Simulation summary

Crystal  Symmetry  Method  Mean atomic volume [Å³/atom]
Y3Pt6Al5  Immm  r2SCAN  18
Hf2SiS6  P-31m  r2SCAN+D4  22
BeGa2Se4  I-4  PBE  23
CuTa3Se6  P-62m  r2SCAN  24